- TaOsP (Pnma): PET-MAD-S 1.6 (machine-learned potential) formation energy -0.6 eV/atom
- LuBiSi2O7 (C2): PBEsol formation energy -2.7 eV/atom